[hybrid DFT (HSE06)] zinc-blende carborundum, Vac(C)-P(Si) associate, 3C polytype, charge +2, spin 1/2, about C3v symmetry, nucleus: Si with 4 C at 1.88 to 1.91 Å, 6.27 Å from the atom with the most spin, mean of 3 alike (remark: the isotropic part lacks core polarization): smallest-magnitude principal value of the ²⁹Si hyperfine tensor = -2.56 MHz, ²⁹Si hyperfine parameter A_2 (principal values ordered by magnitude) = -2.81 MHz, ²⁹Si A-tensor eigenvalue of greatest magnitude = -5.03 MHz
[hybrid DFT (HSE06)] elemental silicon-I, Cr(i)-In(Si) associate, charge 0, spin 5/2, about C3v symmetry, nucleus: Si with 4 Si at 2.35 to 2.42 Å and 1 Cr at 2.74 Å, 2.74 Å from the atom with the most spin, mean of 3 alike (remark: the isotropic part lacks core polarization): smallest-magnitude principal value of the ²⁹Si hyperfine tensor = 0.08 MHz, ²⁹Si hyperfine parameter A_2 (principal values ordered by magnitude) = 4.05 MHz, ²⁹Si A-tensor eigenvalue of greatest magnitude = 4.51 MHz